Simulation summary

Calculations on ZrPd7 [P4/mmm] with r2SCAN yield a volume per atom of 15.5 Å³/atom.